Computed values

Crystal, Theory, Remark, "ΔEf (vs. Ru(s), CH4(g), H2(g)) [eV]"
Ru(CH3C(CH)C(CH2)CH3) fragment adsorbed on the (0001) surface of ruthenium, optB88-vdW//rev-vdW-DF2, the same calculation in rev-vdW-DF2 missed its lab check, 5.16